Crystal, Space group, Theory, Transverse elastic wave velocity in the polycrystal [km/s], Debye temperature ΘD from the average sound velocity [K]
ordered AgAl0.5Ga0.5Se2, I-4, DFT (PBEsol), 1.849, 214.4
HfTiO4, Pm, HSE06 hybrid DFT, 3.425, 526.3
CdHgSSe, Ima2, DFT-LDA, 1.441, 163.0
IrNiCu2, C2/m, DFT (PBEsol), 2.570, 376.2